First-principles data

When InI2F (P63/mmc, no. 194) is calculated with r2SCAN+rVV10, the net magnetization is 0.0 Bohr magnetons per atom. We ran GGA-PBEsol on VWP2 (Imm2, no. 44) and found that its net magnetization is 0.0 Bohr magnetons per atom. We ran r2SCAN+rVV10 on Ca6BiAsN2 (P4/mmm) and found that its net magnetization is 0.0 Bohr magnetons per atom. When NaMo2Te4F (P63/mmc, no. 194) is calculated with r2SCAN+rVV10, the net magnetization is 0.0 Bohr magnetons per atom. We ran GGA-PBEsol on Li2HgBr4 (Pmn21, no. 31) and found that its net magnetization is 0.0 Bohr magnetons per atom. We ran r2SCAN+rVV10 on BaPtSe6 (R-3, no. 148) and found that its net magnetization is 0.0 Bohr magnetons per atom. When NaLiCO3 (lithium sodium carbonate) (P-6c2, no. 188) is calculated with HSE06+D3, the net magnetization is 0.0 Bohr magnetons per atom. When Li4Pd2HF (P3m1, no. 156) is calculated with r²SCAN, the net magnetization is 0.0 Bohr magnetons per atom.